Computed values

Formula; Symmetry; System; Theory; Result
CaPd2Au4; I4/mmm; Cd substituting for Au, 1 in 16; rev-vdW-DF2; DOS within ~0.4 eV of E_F 0.355 states/eV per atom
Ni3Au2CuSn6; P-31m, No. 162; -; GGA-PBEsol; V/N 18.7 A^3/atom